Simulation summary

## gallium nitride, Ge substitutional on N (Ge_N), overall spin moment 3 μB when the defect charge is +2, 2 μB when it is +1, metastable arrangement when it is +1
HISS results
remark: from an extrapolated curve; such barriers missed their lab check, and real ones can be far lower
ΔE_b for electron capture, q = +2 (classical, from potential energy curves along the configuration coordinate): 1.91 eV

## calcium–bismuth neutral-atom pair in isolation, lowest-energy state found, with respect to the isolated atoms
scalar-relativistic MP2 results
remark: not checked against measurements; lacks spin-orbit coupling, which matters here; less sure, as one determinant describes the pair poorly
interaction energy at a separation of 2.4 Å: 1.004 eV
interaction energy at a separation of 2.6 Å: 0.139 eV

## bixbyite indium oxide (space group Ia-3), C substitutional on O (C_O)
r²SCAN results
number of singly occupied orbitals in the +4 charge state: 0.0
number of singly occupied orbitals in the +3 charge state: 1

## amorphous In-Ga-O with In:Ga = 1:2, O atom (bonded to 1 In and 2 Ga; 2.76 Å from the defect) at an O vacancy holding one H (charge +1; as H on metal; the missing O was bonded to 1 In and 3 Ga; nearest metals Ga at 2.1 Å, Ga at 2.1 Å, In at 2.2 Å, Ga at 2.4 Å and Ga at 3.2 Å)
HSE06 on r2SCAN geometries results
remark: such values missed their lab check; a learned potential made the glass
electric quadrupole coupling constant C_Q of the O-17 nucleus: 5.43 MHz